a free-standing HfO2 slab (parent phase: polar orthorhombic Pca21, orientation: (001), cation layers: 6) (polar axis c, 1×2 cell, with 2 × (OH⁻ added on the positive face and H⁺ added on the negative face), doped with 2 N for O and 1 O vacancy per 52 Å² cell, dopants in the middle layers) was studied in r²SCAN on r²SCAN+rVV10 geometries (remark: not checked against measurements; the doped film is only metastable; includes a rearrangement of a face; sensitive to the arrangement of H; its sign can depend on which middle layer the dopants took), where its Δ[E_vac(+P face) − E_vac(−P face)] on doping equals -0.32 eV.
An Al atom (bonded to 2 C and Cl, and to O of the surface) of intact adsorbed AlMe2Cl on α-quartz SiO2(10-10) carrying 7.6 nm⁻² of vicinal silanols (at a coverage of 0.76/nm²) was studied in r²SCAN ΔSCF on r²SCAN+rVV10 geometries (remark: its lab check passed, but had no case like this; its calibration, in a metal, may not carry over), where its BE(Al 2p3/2) relative to E_vac of the surface prior to adsorption (single-line experimental calibration) equals 79.05 eV.